Calculations on hexagonal Sc₂AlN (P6₃/mmc) with r2SCAN yield a minimum scandium–nitrogen bond distance d_min of 2.22 Å and a minimum scandium–aluminum bond distance d_min of 3.03 Å.
With r2SCAN, we obtain for trigonal Ba₃Lu₂OsO₉ (P-3m1) an average Bader volume per Ba atom of 22.8 Å3, an average Bader volume per Lu atom of 11.3 Å3, an average Bader volume per Os atom of 9.9 Å3 and an average Bader volume per O atom of 13.5 Å3.